Ru(C6H6)(chd) adsorbed on Ru(0001) (chd: 1,3-cyclohexadiene) was studied in detailed balance with unit sticking on rev-vdW-DF2 (remark: this method missed its lab check on binding energies), where its log10 of the desorption rate constant in s⁻¹ (200 °C) equals -1.1, its log10 of the desorption rate constant in s⁻¹ (300 °C) equals 2.1 and its log10 of the desorption rate constant in s⁻¹ (400 °C) equals 4.3.

Within detailed balance with unit sticking on RPBE//rev-vdW-DF2, BH$_2$F(ads) on Mo(321) (remark: the same calculation in rev-vdW-DF2 missed its lab check on binding energies) is found to have a log10 of the desorption rate constant in s⁻¹ (200 °C) of 2.1, a log10 of the desorption rate constant in s⁻¹ (300 °C) of 4.6 and a log10 of the desorption rate constant in s⁻¹ (400 °C) of 6.4.